First-principles data

* (11-20) surface of α (corundum, R-3c) Ga2O3, with water at a chemical potential of -1.5 eV from a free molecule's energy at 0 K, lowest termination found: r2SCAN+rVV10 (remark: this method missed its lab check) surface energy γ 1.65 J m-2